Calculated properties

Calculations on PdAu9Ag2 (P4/mmm) with HSEsol yield an electronic density of states near the Fermi level (within about 0.4 eV) of 0.243 states/eV per atom. With PET-OMat-S (machine-learned potential), we obtain for a neutral V_Au center (next to 8 Au, 1 Ba and 5 Pd) in BaPd5Au7 (C2) (26-atom supercell, elemental reference states) a formation enthalpy of 0.74 eV. Calculations on nickel pyrovanadate (C2/m) with r2SCAN+rVV10 yield a magnetic moment per atom of 0.36 Bohr magnetons per atom. With r²SCAN, we obtain for Ti2CSb(10-10) (P63/mmc) (8.3 Å thin film) an electronic density of states near the Fermi level (within about 0.2 eV) of 0.936 states/eV per atom. With HISS, we obtain for the (100) surface of Cs2Tl3Cl5 (C2/m) (6.7 Å film) an EA of 1.73 eV. With r2SCAN+D3(BJ)-ATM, we obtain for Ba5Se4Te (Immm) a hole conductivity effective mass (directional harmonic mean) of 0.556 mₑ. Calculations on the (11-20) surface of SrPtTeO6 (P312) (10.5 Å film) with TM yield an ionization potential (IP) of 5.75 eV. Calculations on a thin (100)-oriented layer of YNi2Sb2 (slab thickness of about 9 Å, surface indexed in the ordered cell) with r²SCAN yield a work function Φ of 4.23 eV. Calculations on Ni substituting for V in scheelite-type YVO4 (I41/a) (25% Ni) with GAM (remark: doubtful: the cells may be in different spin or electronic states, so their differences needn't come from the stated change) yield a net spin magnetic moment per cell of 4.999 μ_B and a maximum local spin moment of 1.948 μ_B. Calculations on VW3Ir4 (Imm2) with HSE yield a computed bandgap of 0.00 eV. Calculations on LaPdAg2In4(10-10) (R-3m) (5.4 Å thin film) with r2SCAN+SOC yield an electronic density of states near the Fermi level (within about 0.2 eV) of 0.515 states/eV per atom. Calculations on Rh2Ni2AsP (P4mm) with PET-OMat-S (machine-learned potential) yield a G_VRH of 73.90 GPa, a polycrystalline Young's modulus (Hill) of 198.2 GPa, an elastic stiffness coefficient c11 of 270.6 GPa, an elastic stiffness coefficient c12 of 165.2 GPa, an elastic stiffness coefficient c13 of 157.8 GPa and an elastic stiffness coefficient c33 of 383.6 GPa.